Simulation summary

CaMgAu2Sn (I-4m2), cell parameters taken from SrMgAu2Sn
functional: optB86b-vdW
density of states N(E) averaged over approximately E_F ± 0.2 eV: 0.541 states/eV per atom

CaSiSeO6 (P312)
functional: PBEsol
formation energy per atom: -2.0 eV per atom

ScPd2CuGa2 (P-3m1)
functional: PBEsol
formation energy per atom: -0.6 eV per atom

PtNi2Ga (P4/mmm)
functional: LDA
density of states N(E) averaged over approximately E_F ± 0.2 eV: 0.991 states/eV per atom
mean Fermi velocity ⟨v_F⟩: 2.448 10⁵ m/s
degree of spin polarisation around E_F: -21.26 %
largest single-site spin moment (m_max): 0.248 μB